First-principles data

Cu2MgSiSe4 (space group Pmn21, #31); r2SCAN+rVV10; mass density: 4.74 g/cm3; E_compound − E_competing phases: 21 meV per atom; E_coh: 3.83 eV atom⁻¹; vs experiment: density 4.676 g/cm³ (orthorhombic, single crystal, calculated from X-ray cell)
Ta5Ge3 (tantalum germanide) (space group I4/mcm, #140); r²SCAN; mass density: 14.12 g/cm3; E_compound − E_competing phases: -52 meV per atom; E_coh: 6.85 eV atom⁻¹; N(EF): 0.38 per eV per atom
Ba16Al31AsO64 (space group P1); r²SCAN; mass density: 4.12 g/cm3; E_compound − E_competing phases: 15 meV per atom; E_coh: 6.21 eV atom⁻¹
layered perovskite KLaTiO4; r²SCAN; mass density: 4.85 g/cm3; E_compound − E_competing phases: -23 meV per atom; E_coh: 6.23 eV atom⁻¹
BiSb2Te3 (space group P-3m1, #164); r²SCAN; mass density: 6.70 g/cm3; E_compound − E_competing phases: 58 meV per atom; E_coh: 2.47 eV atom⁻¹; N(EF): 0.02 per eV per atom
Au2PbP2 (space group Cmcm); r²SCAN; mass density: 10.41 g/cm3; E_compound − E_competing phases: -37 meV per atom; E_coh: 3.47 eV atom⁻¹; N(EF): 0.34 per eV per atom
fcc Pd; r²SCAN; mass density: 11.80 g/cm3; E_coh: 4.10 eV atom⁻¹; N(EF): 1.379 per eV per atom; vs experiment: density 12 g/cm³ (near STP), cohesive energy 381 kJ/mol (sublimation enthalpy)
Rh3SnB (rhodium tin boride) (space group P4/mbm, #127); r²SCAN; mass density: 10.46 g/cm3; E_compound − E_competing phases: -4 meV per atom; E_coh: 5.61 eV atom⁻¹; N(EF): 0.17 per eV per atom
ScOsSi (scandium osmium silicide) (space group Pnma, #62); r²SCAN; mass density: 9.08 g/cm3; E_compound − E_competing phases: 55 meV per atom; E_coh: 6.43 eV atom⁻¹; N(EF): 0.85 per eV per atom
BaZn(CO3)2 (space group R3, #146); r²SCAN; mass density: 4.34 g/cm3; E_compound − E_competing phases: 25 meV per atom; E_coh: 5.57 eV atom⁻¹
Pt-Cd compound Pt2Cd (space group I41/amd, #141); r²SCAN; mass density: 17.00 g/cm3; E_compound − E_competing phases: -1 meV per atom; E_coh: 4.44 eV atom⁻¹; N(EF): 0.42 per eV per atom
Y-Mg-Au compound YMg2Au3 (space group P-3m1, #164); r²SCAN; mass density: 10.24 g/cm3; E_compound − E_competing phases: 18 meV per atom; E_coh: 3.69 eV atom⁻¹; N(EF): 0.41 per eV per atom
BiSe2 (bismuth selenide) (space group C2/m, #12); rev-vdW-DF2; mass density: 7.31 g/cm3; E_compound − E_competing phases: 25 meV per atom
double perovskite Y2NiRuO6; r²SCAN; mass density: 6.41 g/cm3; E_compound − E_competing phases: 11 meV per atom; E_coh: 6.17 eV atom⁻¹
TmAgMo2O8 (thulium silver molybdenum oxide) (space group P4/nnc, #126), no spin; r²SCAN; mass density: 6.46 g/cm3
fluorite-type SrCl2 (space group Fm-3m); r²SCAN; mass density: 3.08 g/cm3; E_coh: 4.32 eV atom⁻¹; vs experiment: density 3.05 g/cm³ (cubic), cohesive energy 295.2 kcal/mol